Calculated properties

formula  space group  case  theory  remark  result
Zr5C4N  Immm  -  r2SCAN+SOC  -  near-Fermi-level density of states (DOS, window half-width ≈ 0.2 eV) 0.156 states/eV per atom
Al4AgTi3  No. 10  -  MS-B86bl  doubtful: it includes the strain energy of another functional's geometry  E_f -0.33 eV per atom
AlSiP3(100) surface  No. 62  d_slab = 5.9 Å  MS0  doubtful: it includes the strain energy of another functional's geometry  γ_surf 0.55 J/m²
orthorhombic perovskite potassium niobate  -  neutral niobium-on-potassium antisite defect (Nb(K)), 30-atom simulation cell  r2SCAN  doubtful: the moment doesn't fit the electron count, so bands are partly filled on this k-mesh  net μ_spin per cell 0.815 μB; maximum spin magnetic moment on a single atom 0.455 μB
chalcopyrite-type CuPN2  -  substitutional fluorine impurity at the nitrogen site (F(N)), 1 out of 16  r2SCAN  -  substitution energy E_sub 0.22 eV
Ge7SSe5Te  No. 8  neutral germanium-on-selenium antisite defect (Ge(Se)) (site 3 of 5), 42-site supercell, all Δμ = 0 relative to the elemental phases  LDA  doubtful: it includes the strain energy of another functional's geometry  E_form 1.65 eV
TaNb11  Immm  (001) surface, 9.8 Å film  HSE06  -  electron work function 3.49 eV
Bi3Te2Se  P-3m1  neutral Te-on-Se antisite, 36-atom cell  r2SCAN+rVV10  -  mean radial shift ⟨Δr⟩ of the defect's first neighbours (negative if inward) 0.090 Å; maximum atomic displacement in the host lattice 0.097 Å